Within r²SCAN, ordered Y₂S₂.₅Te₀.₅ (C2/m) (remark: doubtful) is found to have an electron effective mass m* of 0.36 m0. Al3BSbAs3 (Amm2) was studied in LDA (remark: doubtful), where its electron effective mass m* equals 0.24 m0. Within PBEsol, ordered Cd₀.₂₅Hg₀.₂₅Zn₀.₅Se (Amm2) (remark: doubtful: the gap is so narrow that the bands may be inverted) is found to have an electron effective mass m* of 0.03 m0. TlMgLiO₃ (Imm2) was studied in MVS, where its electron effective mass m* equals 0.29 m0. Within HLE16, GaLiNa₂I₄ (I4/mmm) is found to have an electron effective mass m* of 0.41 m0. Within PBEsol, Ag2AlAsS4 (P1) is found to have an electron effective mass m* of 0.46 m0. Within MS0, GaMn₂AgTe₄ (I-42m) is found to have an electron effective mass m* of 0.71 m0. Within PBEsol, ordered Zn₀.₇₅Cd₀.₂₅S₀.₂₅Se₀.₂₅Te₀.₅ (Cm) is found to have an electron effective mass m* of 0.09 m0. Within mBEEF, BaNa₂SiTe₄ (I-42m) is found to have an electron effective mass m* of 0.43 m0. Within revTPSS, SnTi2S6 (C2/m) is found to have an electron effective mass m* of 0.69 m0. Within r²SCAN, CsRbSn2Br6 (R32) is found to have an electron effective mass m* of 0.25 m0. Sn₂ZrO₆ (P-31m) was studied in vdW-DF3-opt1, where its electron effective mass m* equals 0.38 m0. NaTlZnS2 (C2/m) was studied in LDA, where its electron effective mass m* equals 0.45 m0. ordered Mg₀.₅Hg₀.₅S (P-4m2) was studied in LDA (VWN), where its electron effective mass m* equals 0.13 m0. Within LDA, CuKCs₄O₂Te (P4/mmm) is found to have an electron effective mass m* of 0.40 m0. Zr₂HfS₅Se (P3m1) was studied in r²SCAN, where its electron effective mass m* equals 0.66 m0. BiAg₅Ba₂Se₂S₄ (C2/m) was studied in rev-vdW-DF2, where its electron effective mass m* equals 0.53 m0. Within PBEsol, Cu₂CaSiS₂Se₂ (Fmm2) (remark: doubtful: it relaxed to a cell whose proportions differ from the given one's by over 8%) is found to have an electron effective mass m* of 0.29 m0. TaAlCa₂O₆ (Fm-3m) was studied in r2SCAN+D3(BJ), where its electron effective mass m* equals 0.78 m0. Mg2CdZnO4 (R3m) was studied in PBEsol, where its electron effective mass m* equals 0.25 m0. LuKO₂ (P6₃/mmc) was studied in r²SCAN, where its electron effective mass m* equals 0.42 m0. AuK₅Cl₄ (C2/m) was studied in PBEsol (remark: doubtful), where its electron effective mass m* equals 0.84 m0. Li4OI2 (I4/mmm) was studied in PBEsol, where its electron effective mass m* equals 0.66 m0. AuCsS₃ (C2/c) was studied in PBEsol (remark: doubtful), where its electron effective mass m* equals 0.55 m0. Within r²SCAN, PtCs₂I₂Br₂ (Pmm2) is found to have an electron effective mass m* of 0.80 m0. Within v2-sregTM, Sr₂NBr (strontium nitride bromide) (R3m) is found to have an electron effective mass m* of 0.27 m0. Within r²SCAN, CdAgCsO₂ (C2/m) is found to have an electron effective mass m* of 0.32 m0. Within PBEsol, Cu2B2Te3S (C2) is found to have an electron effective mass m* of 0.39 m0. Within optPBE-vdW, BaSrW2O8 (I-4) (remark: doubtful) is found to have an electron effective mass m* of 2.18 m0. Within r²SCAN, YInSc₂N₄ (Cm) is found to have an electron effective mass m* of 0.42 m0. Ag3In2GaO6 (C2/m) was studied in TASK, where its electron effective mass m* equals 0.35 m0. RbZn4P3 (R-3m) was studied in TASK, where its electron effective mass m* equals 0.31 m0.